Calculated properties

* P$_{4}$SeS$_{5}$ [P1]: HSE06+D3 mass per unit volume 2.461 g/cm³, average nearest-neighbour interatomic distance 2.127 Å, cell length a 4.531 Å, lattice constant b 10.10 Å, c-axis lattice parameter 10.72 Å, average nearest-neighbor distance around S (CN = 2) 2.118 Å